{"compound": "Ag3Zr6TiHf2", "space_group": "Cmmm, No. 65", "method": "DFT (r2SCAN)", "ρ_calc [g cm⁻³]": 8.424, "⟨d_NN⟩ [Å]": 3.045, "lattice parameter a [Å]": 4.454, "cell length b [Å]": 13.38, "lattice constant c [Å]": 8.439, "average distance between Hf and its 12 nearest neighbours [Å]": 3.121}